{"formula": "MoPt₂Ge₃", "sg": "#26", "case": "(0 1 0) surface, 9.3 Å film", "xc": "WC", "remark": "doubtful: it includes the strain energy of another functional's geometry", "surface energy γ [J m⁻²]": 2.3}
{"formula": "Nb3V", "sg": "Fm-3m", "case": "(110) surface, 9.1 Å film", "xc": "PET-MAD-S 1.6 (machine-learned potential)", "surface energy γ [J m⁻²]": 2.3}